Crystal  Space group  Functional  Wulff-averaged surface energy [J/m2]  Dominant facet family's share of the equilibrium crystal shape (ECS) area [%]  Flatness of the Wulff construction  Elongation of the Wulff polyhedron  Particle sphericity from the Wulff construction  Nanoparticle formation energy (size 5 nm) [eV per atom]
ZrMoAl  Cmcm  r2SCAN  2.11  26  1.094  1.04  0.96  -0.072